Simulation summary

With GGA-PBE, we obtain for the (100) surface of ZrVSi in P4/nmm (11.1 Å film) a nearest-neighbor distance averaged over all atoms of 2.588 Å, a geometric slab thickness excluding atomic radii of 9.261 Å and a min. internuclear distance of 2.499 Å.
With GGA-PBE, we obtain for a (001)-oriented film of TiSi2 (about 7 Å thick, with Sn for the outermost Si) a nearest-neighbor distance averaged over all atoms of 2.593 Å, an out-of-plane distance between the outermost atoms of 6.532 Å and a distance from a substituent to the closest unsubstituted atom of the slab of 2.793 Å.